{"formula": "Ga2SnO4", "sg": "Ama2", "xc": "HSE06", "net magnetic moment μ [μ_B/atom]": 0.00}
{"formula": "tetragonal lead selenate", "sg": "I41/a, tetragonal", "xc": "r²SCAN", "net magnetic moment μ [μ_B/atom]": 0.00}